Computed values

| Formula | Space group | Case | Functional | Remark | Result |
|---|---|---|---|---|---|
| Cd$_{2}$Hg$_{2}$SSe$_{3}$ | R3m | - | r2SCAN+D3(BJ) | - | calculated ε(lowest unoccupied) − ε(highest occupied) 0.000 eV |
| Ga$_{2}$TeS | C2/m | - | GLLB-SC | doubtful | conduction-band effective mass 0.32 m_0 |
| Hf$_{3}$RhS$_{6}$ | R$\bar{3}$ | (11$\bar{2}$0)-oriented surface, slab thickness = 6.1 Å | r2SCAN | - | surface energy σ 0.71 J m⁻² |
| SrAu$_{2}$AgGe | Imm2 | (010)-oriented surface, slab thickness = 9.0 Å | PBEsol | - | surface energy σ 0.84 J m⁻² |
| La$_{2}$WMoC$_{3}$ | Cm | (010)-oriented surface, slab thickness = 3.4 Å | PBEsol | - | mean density of states in a window of roughly ±0.2 eV centred on E$_{F}$ 0.742 states/eV per atom |
| NbAlC | P4/nmm | - | BLYP | - | mean density of states in a window of roughly ±0.2 eV centred on E$_{F}$ 0.475 states/eV per atom |
| BaGa$_{2}$O$_{4}$ | Ama2 | neutral gallium vacancy (V$_{Ga}$), 42-atom supercell, referenced to the pure elements | HSE06 | - | formation enthalpy 8.58 eV |
| Ga$_{4}$AlAs$_{5}$ | I$\bar{4}$ | tin at the aluminum position (Sn$_{Al}$), 1-in-4 replacement | r2SCAN | - | unit-cell parameter a 9.028 Å; c-axis lattice parameter 5.712 Å; average distance from the dopant site to its 4 nearest neighbors 2.625 Å; ΔV/V (per-atom volumes) 2.279 % |
| SrCuInSe3 | P21/m | (010) surface, 8.1 Å film | HISS+SOC | - | valence band maximum below the vacuum level 6.02 eV |
| Cd$_{2}$HgTe$_{3}$ | - | (010) film, around 14 Å thick, {110} surface in the parent cubic setting | PBEsol | - | unit-cell parameter a 4.600 Å; cell parameter along the b axis 6.487 Å; mean nearest-neighbor separation 2.774 Å; thickness between the outermost atoms 11.98 Å |
| Tl$_{2}$MnBr$_{4}$Cl$_{2}$ | I4/mmm | - | LDA | - | hole eff. mass (directional harmonic avg.) 0.421 m_0; max. atomic spin moment m$_{s}$ 2.696 μB; MAE per atom (> 0 for easy axis) 0.110 meV atom⁻¹; volumetric magnetocrystalline anisotropy K$_{mc}$ (positive for easy axis, negative for easy plane) 0.709 MJ/m³; orbital moment of the most magnetic element 0.069 μB |
| Y3RhGa3Sn2 | P-62m | - | PET-MAD-S 1.6 (machine-learned potential) | - | lowest Γ-point phonon frequency excluding acoustic modes (imaginary reported as negative) 86.48 cm-1 |